| crystal | space group | system | method | remark | result |
|---|---|---|---|---|---|
| cristobalite-like GeSe2 | I-42d | Be on Ge's site | r2SCAN+rVV10 with HSE06 band edges | a further charge may be stable | highest stable charge 0.00 e; lowest stable charge -2 e |
| adsorbate-free Ir(111) | - | band of the antisymmetric C-H stretch of CH3 bonded to Si (6 modes per cell) at the reacting site before the step SiMe3* → SiMe2* + Me* (earlier: SiMe3(NMe2) dissociates at its bond to NMe2), cell area 1.0 nm² | rev-vdW-DF2 | - | mean length of the stretching bonds 1.104 Å |